Calculated properties

According to DFT-LDA, O-site S (S<sub>O</sub>) in O1 Zr4 (Pm-3m) (1/7 substitution) has a density of states within about 0.4 eV of the Fermi level of 0.856 states/eV per atom.